Calculated properties

TiMoN2(11-20) slab in P-6m2, #187, 7.2-Å-thick slab by PBE → mean nearest-neighbour distance 2.041 Å, slab thickness between the outermost nuclei 5.797 Å, closest atom–atom distance 1.945 Å
GaBi, (110) surface slab, approximately 11 Å thick, with Sb on the outermost Bi sites by PBEsol → mean nearest-neighbour distance 2.691 Å, distance between the outermost atomic planes 9.233 Å, substituent–host nearest-neighbor distance in the film 2.662 Å
Co2Cu(001) slab in P2/m, #10, 18.5-Å-thick slab by PBE → mean nearest-neighbour distance 2.452 Å, slab thickness between the outermost nuclei 16.55 Å, closest atom–atom distance 2.377 Å
NaTl-type LiZn(111) slab in Fd-3m, #227, 7.0-Å-thick slab by PBEsol → mean nearest-neighbour distance 2.540 Å, slab thickness between the outermost nuclei 6.492 Å, closest atom–atom distance 2.494 Å